First-principles data

formula  space group  case  method  remark  result
tetragonal FeRuSi<sub>4</sub>  P4/mmm, tetragonal  superlattice with a 1 + 1 repeat  LDA  -  average volume per atom 13.1 A^3/atom
W2Ag2CuAl3  P4mm  -  r²SCAN  -  computed band-gap energy 0.00 eV
trigonal Ni<sub>3</sub>Pd<sub>3</sub>Cd<sub>2</sub>  P-3m1, trigonal  superlattice with a 2 + 2 repeat  r²SCAN  -  E<sub>f</sub> -0.07 eV/atom
tetragonal MgAl<sub>2</sub>Se<sub>4</sub>  I-4, tetragonal  -  PET-OMAD-S (machine-learned potential)  -  average volume per atom 24.9 A^3/atom
tetragonal MgLa<sub>2</sub>N<sub>2</sub>  I4/mmm, tetragonal  -  rMGGAC  -  electronic DOS in a window of about ±0.4 eV centered on the Fermi energy 0.329 states/eV per atom
trigonal Au<sub>3</sub>PdIn  P3m1, trigonal  -  HSE06  -  computed band-gap energy 0.00 eV
tetragonal Hf<sub>4</sub>GaGe  P4/mbm, tetragonal  superlattice with a 2 + 2 repeat  rMS-RPBEl  -  computed band-gap energy 0.00 eV
orthorhombic In<sub>3</sub>Ga<sub>3</sub>As<sub>2</sub>Sb<sub>4</sub>  C222, orthorhombic  superlattice with a 1 + 1 repeat  r²SCAN+SOC  doubtful: it includes the strain energy of another functional's geometry  E<sub>f</sub> 0.03 eV/atom
cubic Y<sub>2</sub>CdAg  Fm-3m, cubic  -  HSE06  -  electronic DOS in a window of about ±0.4 eV centered on the Fermi energy 0.599 states/eV per atom
Pt5Ru  Cmmm  -  PBEsol+DMFT  -  largest screened d-shell local moment in the paramagnetic phase 0.454 Bohr magnetons; max. d-shell μ<sub>inst</sub> 1.660 Bohr magnetons; quasiparticle mass enhancement 1.123
tetragonal Zn<sub>2</sub>Cd<sub>2</sub>S<sub>2</sub>SeTe  P-4, tetragonal  superlattice with a 2 + 2 repeat  HSE06  -  E<sub>f</sub> -0.74 eV/atom
Mn2CoIn  F-43m  -  r²SCAN  not the ground state; doubtful: two programs disagree under PBEsol  589 nm extinction coefficient 3.002
orthorhombic ZrNiGe  Pnma, orthorhombic  -  r²SCAN+rVV10  -  E<sub>f</sub> -0.85 eV/atom
monoclinic YTi<sub>2</sub>Co  P2<sub>1</sub>/m, monoclinic  -  r²SCAN  -  density 5.427 g cm⁻³; mean nearest-neighbour distance 2.507 Å; unit cell dimension a 6.070 Å; unit cell dimension b 3.183 Å; unit-cell parameter c 7.860 Å; conventional unit cell angle β 101.0 °
tetragonal ZrTaNbN  P4mm, tetragonal  superlattice with a 1 + 1 repeat  r²SCAN  -  electronic DOS in a window of about ±0.4 eV centered on the Fermi energy 0.691 states/eV per atom
orthorhombic Nb<sub>2</sub>Mo<sub>4</sub>Co<sub>3</sub>Ru<sub>3</sub>  Pmm2, orthorhombic  superlattice with a 1 + 1 repeat  PBEsol+DMFT  -  largest screened d-shell local moment in the paramagnetic phase 0.316 Bohr magnetons; max. d-shell μ<sub>inst</sub> 1.770 Bohr magnetons; quasiparticle mass enhancement 1.309